According to r2SCAN+rVV10, monoclinic RbSn2As2 (space group C2/m) has an E_form of -0.4 eV per atom.